Computed values

## CaPtO3 in Cmcm, (130) surface
r2SCAN results
surface energy γ: 1.44 J/m2

## Rb₂W₂O₇ in P2₁/c
AMSET without the carriers' screening of phonons (r2SCAN's bands fitted to HSE06's, with spin-orbit coupling) results
relative contribution of polar optical phonons to electron scattering in the pure crystal at 900 K: 95 %
best-to-worst-axis S²σ ratio at 900 K from AMSET, at the electron concentration that maximizes the best-axis S²σ: 1000
AMSET-calculated best-axis power factor (PF) at 900 K, maximized over electron concentration: 8.1 μW/(cm K²)
electrical conductivity σ calculated with AMSET for 10¹⁹ cm⁻³ electron doping at 900 K: 1 S/cm
μn from AMSET at 900 K and 10¹⁹ electrons/cm³: 1 cm² V⁻¹ s⁻¹

## Rb₂NaNbS₄ in Fddd
r2SCAN+rVV10 results
calculated Kane energy parameter of the lowest vertical band-to-band transition: 0.02 eV

## Cd₄TeSeS₂ in I4̄2m
perturbation theory (r2SCAN) results
ε_inf specified in the AMSET settings: 6.3

## Li7SbO6 in R3
HSE06 results
calculated band gap: 5.67 eV

## ZnTi₄N₃ in Cmcm, (190) surface
r2SCAN results
work function Φ: 3.31 eV

## CuAlTeSe in Cc
strained cells' levels (r2SCAN, without spin-orbit coupling) results
valence-band deformation potential: 1.1 eV

## MnCoAs in Pnma, (100) surface
r2SCAN results
surface energy γ: 1.14 J/m2